DFT results

DFT-r2SCAN gives Nb2 Ru5 Ti3 in P2/m a minimum interatomic distance of 2.641 Å. DFT-HSE06 gives a vanadium atom occupying a Mo lattice site (next to 2 Mo, 6 Si and 4 Ta) in Mo2 Si4 Ta1 Ti1 in Pmm2 (1 in 8) a density of states within about 0.4 eV of the Fermi energy of 0.355 states/eV per atom. optPBE-vdW predicts that the (100) facet of Ag2 Ge1 Hg1 Se4 in I-42m (11.8 Å film) (remark: doubtful: it includes the strain energy of another functional's geometry) has a γ_surf of 0.4 J m⁻². DFT-HSE06 gives a neutral Nb self-interstitial in C4 Hf1 Nb5 in P-1 (30-atom cell) a density of states within about 0.4 eV of the Fermi energy of 0.322 states/eV per atom. DFT-HSE06 predicts that a film, in (11-20) orientation, of Cs1 F6 Pt1 (about 8 Å thick (on the ordered crystal's own axes), with Cl for the outermost F) has an E_vac − E_F of 7.7 eV. WC predicts that a Li atom occupying a Mg lattice site in Mg4 Sr1 Y3 in P4/mmm (1 in 16) (remark: doubtful: it includes the strain energy of another functional's geometry) has an energy of substitution of 0.4 eV. DFT-r2SCAN predicts that MgCdSSe in Cm has a hole conductivity effective mass (directional harmonic mean) of 0.619 m₀. DFT-r2SCAN gives AlBN2 in Pc an E_form of -1.3 eV/atom. mBEEF predicts that an As atom occupying a S lattice site (site 2 of 2) in Ag2 S3 Sn1 Te1 Zn1 in P1 (1 in 15) (remark: doubtful: it includes the strain energy of another functional's geometry) has an energy of substitution of 1.4 eV. r2SCAN+SOC predicts that Nb substituting for Mo (next to 2 V and 6 W) in VW5Mo6 in Immm (1 in 12) (remark: doubtful: it includes the strain energy of another functional's geometry) has an energy of substitution of 0.0 eV. MS0 gives a neutral S-on-Se antisite in Ag2 Ge1 Hg1 S2 Se2 in C2 (32-atom cell) a calculated largest gap near E_F of 0.226 eV and a calculated ε(lowest unoccupied) − ε(highest occupied) of 0.226 eV. DFT-PBEsol predicts that Ir1 Ni1 O4 in I41md has an a-axis lattice constant of 6.215 Å, a unit-cell edge length c of 6.059 Å, a mass per unit volume of 8.937 g/cc, a nearest-neighbor distance averaged over all atoms of 1.894 Å and a minimum interatomic distance of 1.891 Å. OFR2 predicts that the (100) facet of Cu2 La2 O5 in C2/m (6.1 Å film) (remark: doubtful: it includes the strain energy of another functional's geometry) has a γ_surf of 0.6 J m⁻². DFT-PBEsol predicts that the (100) facet of Be1 Br4 Cu2 in I-42m (14.0 Å film) has a valence band maximum below the vacuum level of 5.6 eV. DFT-r2SCAN predicts that the (010) facet of K1 N4 Rb1 in C2/m (6.7 Å film) has a γ_surf of 0.3 J m⁻². BLYP predicts that a neutral Si vacancy defect in Ca2 Ir3 Si1 in R-3m (24-atom cell) has a density of states within about 0.4 eV of the Fermi energy of 0.663 states/eV per atom. PBEsol+U gives a neutral Ti vacancy defect in B2 Mn1 O6 Ti1 in R-3 (40-atom cell) a net μ_spin per cell of 16 μ_B and a largest atomic spin magnetic moment of 4.172 μ_B. optB88-vdW predicts that In substituting for Ta in TaS2 in R-3m (14.3% In) (remark: doubtful: the cells may differ in a second way, such as a distortion that only some of them made, so their differences needn't come from the stated change) has a density of states within about 0.4 eV of the Fermi energy of 0.350 states/eV per atom. r2SCAN+D3(BJ) predicts that Ga5 In1 S2 Te4 in Cm has a volume of 29 Å³/atom. DFT-PBEsol gives a neutral Ga vacancy defect (site 2 of 2) in Fe4 Ga3 V1 in I4/mmm (32-atom cell) a density of states within about 0.4 eV of the Fermi energy of 0.874 states/eV per atom, an electron spin polarization in an energy window around E_F of -34.11 %, a net μ_spin per cell of 8.537 μ_B and a largest atomic spin magnetic moment of 1.604 μ_B. DFT-HSE06 gives the (001) facet of Bi1 Ga1 O3 in P21/c (3.8 Å film) a calculated lowest direct band-gap energy E_dir of 4.681 eV. DFT-HSE06 predicts that the (110) facet of F6 Fr1 Mn1 Rb1 in F-43m (6.3 Å film) has a calculated bandgap energy of 5.8 eV. DFT-HSE06 gives Pb substituting for Si in A15 V3Si in Pm-3n (12.5% Pb) a density of states within about 0.4 eV of the Fermi energy of 0.671 states/eV per atom. DFT (LDA) predicts that a nanosheet of Sb5 Sc1 Se6 Te3 in Cm (1 layer) (remark: doubtful) has a CBM depth below vacuum of 3.9 eV.